According to r2SCAN+rVV10, Tl2Y2S3O (space group Pm) (-1% biaxial strain in the (001) plane) has a mean electron mass of 0.62 electron masses.
At the r2SCAN+D3(BJ)-ATM level, rhombohedral Cs4BiTaCl12 (space group No. 166) (+0.5% biaxial strain in the (0001) plane) (remark: doubtful: the result may have an error that comes from the set-up or the analysis) shows a mean electron mass of 4.07 electron masses.
At the DFT (r2SCAN) level, tetragonal Tl3GeF7 (space group No. 127) (-1.6% biaxial strain in the (001) plane) shows a mean electron mass of 0.51 electron masses.
At the r2SCAN+D3(BJ) level, tetragonal TiWO5 (space group No. 107) (on the lattice of SnWO5) (remark: doubtful) shows a mean electron mass of 0.44 electron masses.
According to WC, tetragonal HZO (space group No. 115) (+0.8% uniaxial strain along [110]) has a mean electron mass of 0.86 electron masses.
According to DFT (PBEsol), InNbO4 (space group C2/m) (remark: doubtful) has a mean electron mass of 3.32 electron masses.
According to DFT (PBEsol), YIn2AlO6 (space group R3) has a mean electron mass of 0.30 electron masses.
At the BLYP level, a 2D sheet of BiAs5Se2Te7 shows a mean electron mass of 0.13 electron masses.
According to DFT (PBEsol), rhombohedral ZnCdSSe (space group No. 160) has a mean electron mass of 0.10 electron masses.
At the GLLB-SC level, orthorhombic Hf3ZrO8 (space group No. 38) shows a mean electron mass of 1.20 electron masses.
According to GFN1-xTB (tight binding), monoclinic SnSi5C6 (space group No. 8) (+2.4% biaxial strain in the (001) plane) has a mean electron mass of 0.50 electron masses.
According to DFT (r2SCAN), orthorhombic Ca3Mn2O7 (space group No. 36) (+3% uniaxial strain along [001]) has a mean electron mass of 0.65 electron masses.